Compound, Space group, System, Functional, Remark, Result
MnAl2Te4, I-42m, "Pb substituting for Al, 1 in 8", PBEsol, doubtful, total spin moment ms of the cell 0.029 μB; largest on-site spin moment 4.115 μB
GeBi₃SbTe₇, "P3m1, trigonal", "Bi_Te⁰ defect (site 2 of 7), 36 atoms/cell", LDA, doubtful, total spin moment ms of the cell 0.000 μB; largest on-site spin moment 0.000 μB
ordered Sn₀.₂₅Ge₀.₇₅O₂, "Immm, orthorhombic", "V_Ge⁰ defect (site 2 of 2), 36 atoms/cell", rSCAN, -, total spin moment ms of the cell 4 μB; largest on-site spin moment 0.515 μB
ordered Ga₀.₄Al₀.₆P₀.₆As₀.₄, "Imm2, orthorhombic", "Pᵢ⁰ defect, 30 atoms/cell", PBE, "doubtful: the moment doesn't fit the electron count, so bands are partly filled on this k-mesh", total spin moment ms of the cell 0.666 μB; largest on-site spin moment 0.103 μB
CaWO₄, "I4₁/a, tetragonal", "Hᵢ⁰ defect, 24 atoms/cell", PBE, -, total spin moment ms of the cell 1 μB; largest on-site spin moment 0.666 μB
ordered CuGa₀.₅Al₀.₅O₂, "C2/m, monoclinic", "V_Cu⁰ defect, 32-atom simulation cell, +2.4% equibiaxial strain parallel to (101̄0)", LDA+U, "doubtful: the moment doesn't fit the electron count, so bands are partly filled on this k-mesh", total spin moment ms of the cell 0.568 μB; largest on-site spin moment 0.118 μB
LiCr₃O₈, "Pnnm, orthorhombic", "V_O⁰ defect (site 1 of 3), 48 atoms/cell", PBEsol, not the ground state, total spin moment ms of the cell 13.99 μB; largest on-site spin moment 2.074 μB
Li₂SrGeS₄, "I4̄2m, tetragonal", "Cl_S defect, +0.8% equibiaxial strain parallel to (001), Cl doping level 25%", r2SCAN, doubtful: it relaxed to a cell whose proportions differ from the given one's by over 8%, total spin moment ms of the cell 1 μB; largest on-site spin moment 0.194 μB
Hf2ZrTiS8, P2/m, "neutral Hf vacancy (site 2 of 2), 24-atom cell", vdW-DF2, "doubtful: the moment doesn't fit the electron count, so bands are partly filled on this k-mesh", total spin moment ms of the cell 2.516 μB; largest on-site spin moment 0.389 μB
CdHgZnS₃, "P3m1, trigonal", "V_Hg⁰ defect (site 2 of 2), 36 atoms/cell", r2SCAN, "doubtful: the moment doesn't fit the electron count, so bands are partly filled on this k-mesh", total spin moment ms of the cell 0.889 μB; largest on-site spin moment 0.127 μB
CuPt-ordered Ga₀.₅Al₀.₅As, "R3m, rhombohedral", "Ni_Al defect, 1/7 substitution", HSE06, doubtful, total spin moment ms of the cell 3 μB
BaScO₂I, "C2/c, monoclinic", "Te_I defect, 1/6 substitution", r2SCAN, -, total spin moment ms of the cell 1 μB; largest on-site spin moment 0.613 μB
rutile-type CaBr₂, -, "V_Ca⁰ defect, 24 atoms/cell", r2SCAN, -, total spin moment ms of the cell 1.944 μB; largest on-site spin moment 0.178 μB
α-Li3BN2, -, "Zn substituting for B, 1 in 4", vdW-DF, "doubtful: the moment doesn't fit the electron count, so bands are partly filled on this k-mesh", total spin moment ms of the cell 0.873 μB; largest on-site spin moment 0.306 μB
zinc blende CdTe, "F4̄3m, cubic", "Sb_Cd defect, 1/16 substitution", r2SCAN+D3(BJ), doubtful, total spin moment ms of the cell 0.926 μB
NiO, R-3m, "neutral O interstitial, 28-atom cell", AM05, -, total spin moment ms of the cell 0.000 μB; largest on-site spin moment 1.141 μB